Simulation summary

Mercury on the indium site (site 1 of 3) in Cu4In3AlSe8 in P1, #1 (substituted fraction x = 1/6) was studied in DFT (r2SCAN), where its substitution energy equals 1.26 eV. Within BEEF-vdW, palladium on the platinum site in L12 Fe3Pt (substituted fraction x = 1/8) (remark: doubtful: it includes the strain energy of another functional's geometry) is found to have a substitution energy of 0.57 eV. Within PET-OMat-S (machine-learned potential), Sn substituting for Ga (site 2 of 3) in Y2PdAu3Ga4 in C222 (1 in 12) is found to have a substitution energy of 0.34 eV. In substituting for Ga in RhCoZnGa in F-43m (1 in 8) was studied in MACE-MPA-0 (machine-learned potential), where its substitution energy equals 0.98 eV.